First-principles data

Within r2SCAN, ordered Ga0.75Al0.25N (Pm) is found to have a one-dimensional √⟨u²⟩ for N at 0 K of 4.8 pm, a one-dimensional √⟨u²⟩ for N at 300 K of 6.0 pm, a one-dimensional √⟨u²⟩ for Al at 0 K of 4.2 pm, a one-dimensional √⟨u²⟩ for Al at 300 K of 5.7 pm, a one-dimensional √⟨u²⟩ for Ga at 0 K of 3.5 pm and a one-dimensional √⟨u²⟩ for Ga at 300 K of 5.7 pm.